DFT results

* CrRh5 (P4/mmm), +2.4% uniaxial strain along [100]: PET-OMat-S (machine-learned potential) energy relative to the unstrained cell 8.655 meV/atom, uniaxial stress, positive in tension 8.176 GPa